{"compound": "trigonal ordered Cd₀.₂₅Zn₀.₇₅Te", "space_group": "P3m1", "system": "+2.4% (0001) biaxial strain", "method": "PBEsol", "(0001) out-of-plane strain [%]": -1.396}
{"compound": "hexagonal ordered InGa₀.₅Al₀.₅O₃", "space_group": "P-6m2", "system": "-3% (0001) biaxial strain", "method": "PBE", "(0001) out-of-plane strain [%]": 2.610}
{"compound": "rhombohedral Ni3Se2", "space_group": "R32", "system": "-1% biaxial strain in the (0001) plane", "method": "PBEsol", "(0001) out-of-plane strain [%]": 0.728}
{"compound": "WMoSe4", "space_group": "P-3m1", "system": "+1% biaxial strain in the (0001) plane", "method": "PBE+D3(BJ)", "(0001) out-of-plane strain [%]": -0.388}
{"compound": "rhombohedral ordered In₀.₂₅Ga₀.₅Al₀.₂₅Sb", "space_group": "R3m", "system": "+1.5% (0001) biaxial strain", "method": "r²SCAN", "(0001) out-of-plane strain [%]": -0.718}
{"compound": "rhombohedral NiBrI", "space_group": "R3m", "system": "+3% (0001) biaxial strain", "method": "rev-vdW-DF2", "(0001) out-of-plane strain [%]": -1.921}
{"compound": "rhombohedral TiTaC₂", "space_group": "R3m", "system": "-2% (0001) biaxial strain", "method": "PBE", "(0001) out-of-plane strain [%]": 1.861}
{"compound": "trigonal ordered PtS₀.₇₅Se₁.₂₅", "space_group": "P3m1", "system": "-1.2% (0001) biaxial strain", "method": "r2SCAN+D3(BJ)", "(0001) out-of-plane strain [%]": 2.652}
{"compound": "rhombohedral ordered Sn₀.₂Ge₀.₁Si₀.₇", "space_group": "R3m", "system": "-3% (0001) biaxial strain", "method": "r²SCAN", "(0001) out-of-plane strain [%]": 1.432}
{"compound": "phenacite-type trigermanium tetranitride", "system": "+1% (0001) biaxial strain", "method": "PBE", "(0001) out-of-plane strain [%]": -0.413}
{"compound": "trigonal ordered W₀.₇₅Mo₀.₂₅S₁.₇₅Se₀.₂₅", "space_group": "P3m1", "system": "-1% (0001) biaxial strain", "method": "PBE+D3(BJ)", "(0001) out-of-plane strain [%]": 0.330}
{"compound": "hexagonal ordered Mo₀.₅W₀.₅Ru₂Co", "space_group": "P-6m2", "system": "+2% (0001) biaxial strain", "method": "PBE", "(0001) out-of-plane strain [%]": -1.371}